formula & system & theory & remark & segregation energy from an interstitial site in bulk Mo (negative if bound) (most stable site) [eV] \\
\hline
B solute atom in the [001]-tilt Σ5 (310) symmetric grain boundary of bcc Mo & one solute atom per 0.78 nm² & RPBE & the same calculation in r2SCAN missed its lab check & -3.13 \\
H at the Mo(110)/β-Si3N4(0001) coincidence interface & one solute atom per 1.05 nm², matched at 15:2 surface cells, rotated by 19.5°, Si3N4 strained by 3.6% and 1.5% & RPBE & not checked against measurements; an idealized interface, with no sites tried inside the Si3N4 & -1.02 \\